Simulation summary

Formula  Symmetry  System  Functional  Remark  Result
tetragonal AcInOS$_2$  No. 129  -  r²SCAN  -  m$_h$* (harmonic average over directions) 0.711 m_0
tetragonal O$_{10}$Sr$_4$Zr$_3$  No. 139  ε = +3% along [100], all other strain components zero  TM  -  m$_h$* (harmonic average over directions) 1.498 m_0
orthorhombic Al$_3$Ga$_2$P$_8$Sc$_3$  No. 35  +0.8% biaxial strain parallel to (001)  TPSS  -  m$_h$* (harmonic average over directions) 1.526 m_0
Al2PAs  Pmn21  -2.4% uniaxial strain along [010]  PBEsol+D3(BJ)  -  m$_h$* (harmonic average over directions) 0.374 m_0
tetragonal AsCCl  No. 107  -  MVS  doubtful  m$_h$* (harmonic average over directions) 1.692 m_0
orthorhombic AsKSe$_3$  No. 71  -  mBEEF  doubtful  m$_h$* (harmonic average over directions) 0.792 m_0
cubic GeMg$_2$O$_4$  No. 227  under 2.5 GPa  HLE17  doubtful  m$_h$* (harmonic average over directions) 1.135 m_0
tetragonal As$_2$Ca$_2$CsK  No. 99  -  r²SCAN  -  m$_h$* (harmonic average over directions) 0.866 m_0; median photon energy of the optical transitions 4.176 eV
Ag4Cd2SiGeS8  Pm  -1% biaxial strain in the (001) plane  r²SCAN  -  m$_h$* (harmonic average over directions) 0.974 m_0; elastic strain energy 1.032 meV atom⁻¹; mean in-plane stress (negative in compression) -0.689 GPa
KAlO2  Pbca  +1.6% biaxial strain in the (001) plane, other dimensions held  HSE  doubtful  m$_h$* (harmonic average over directions) 3.423 m_0
monoclinic CN$_2$Na$_2$  No. 12  +1% biaxial strain parallel to (001)  GGA-PBEsol  -  m$_h$* (harmonic average over directions) 2.593 m_0; elastic strain energy 0.531 meV atom⁻¹; mean in-plane stress (negative in compression) 0.768 GPa
trigonal CaHfN$_2$O$_8$  No. 147  -  LDA+U  doubtful  m$_h$* (harmonic average over directions) 1.732 m_0
Cd4OS3  Pmn21  -1.5% uniaxial strain along [100]  r²SCAN  -  m$_h$* (harmonic average over directions) 0.381 m_0; elastic strain energy 0.774 meV atom⁻¹; uniaxial tensile stress (negative in compression) -0.730 GPa
CdHfSiO5  C2/c  -  MS2  -  m$_h$* (harmonic average over directions) 2.283 m_0
monoclinic C$_6$H$_{14}$Se$_5$  No. 5  under 3 GPa  r2SCAN+D3(BJ)  doubtful  m$_h$* (harmonic average over directions) 1.337 m_0
monoclinic Cl$_3$F$_3$SiSn  No. 12  -  DFT-LDA  -  m$_h$* (harmonic average over directions) 2.176 m_0